Computed values

1. ScZr$_{2}$NbFe$_{8}$ (No. 156), (10-10) surface plane: r2SCAN+rVV10 surface energy 2.55 J/m²
2. MoCo (P21/m), (11-1) surface: DFT-r2SCAN surface energy 2.75 J/m²
3. KTlHg$_{2}$Te$_{4}$ (No. 121), (3 1 0) surface plane: r2SCAN+rVV10 (remark: perhaps lowered by a distortion) surface energy 0.17 J/m²
4. ZrTi$_{3}$Mn$_{4}$Fe$_{4}$ (No. 115), (1 0 3) surface plane: DFT-r2SCAN surface energy 2.26 J/m²
5. WB$_{4}$ (No. 194), (10-11) surface plane: DFT-r2SCAN surface energy 3.05 J/m²
6. Cs$_{4}$AuInSn$_{3}$ (No. 1), (1 1 0) surface plane: DFT-r2SCAN surface energy 0.10 J/m²
7. Nb$_{2}$V$_{5}$BeSiB$_{4}$ (No. 124), (1 1 0) surface plane: DFT-r2SCAN surface energy 3.19 J/m²
8. Ba$_{3}$Mn$_{2}$As$_{2}$Te$_{2}$ (No. 139), (0 0 1) surface plane: DFT-r2SCAN surface energy 0.57 J/m²
9. CrThS$_{3}$ (No. 62), (1 0 1) surface plane: r2SCAN+rVV10 surface energy 0.96 J/m²
10. NaCa$_{3}$Mn$_{8}$Si$_{8}$ (No. 123), (0 0 1) surface plane: DFT-r2SCAN surface energy 1.24 J/m²
11. Cs4ON10 (C2), (20-1) surface: r2SCAN+rVV10 (remark: perhaps lowered by a distortion) surface energy 0.28 J/m²
12. ScHfMnCo$_{3}$ (No. 160), (11-20) surface plane: r2SCAN+rVV10 surface energy 2.59 J/m²
13. LaPd$_{5}$ (No. 191), (20-21) surface plane: DFT-r2SCAN surface energy 1.43 J/m²
14. Mn4Ge (I4/m), (121) surface: DFT-r2SCAN surface energy 1.42 J/m²
15. Co$_{2}$NiGa$_{4}$ (No. 139), (1 1 2) surface plane: DFT-r2SCAN surface energy 1.54 J/m²
16. Ta$_{6}$ReAu (No. 200), (3 1 2) surface plane: DFT-r2SCAN surface energy 2.95 J/m²